Simulation summary

Formula; Symmetry; Case; Functional; Computed band gap [eV]
PbZrO3; Pbam; +3% biaxial strain in the (001) plane; HSE06; 3.85
triclinic C20H10N4O2; P-1; -; TPSSh; 1.76